Within TM, γ''-NbNi3 (ε_biax = -1.5% in the (001) plane) is found to have a N(E) within ~0.2 eV of EF of 0.418 states/eV per atom and a mean Fermi speed of 4.009 10⁵ m/s.
Within revTPSS, Mg3NbAu4 in P4/mmm, tetragonal (ε_biax = -1% in the (001) plane) (remark: doubtful: the k-mesh, or the interpolation on it, may be too coarse) is found to have a N(E) within ~0.2 eV of EF of 0.423 states/eV per atom.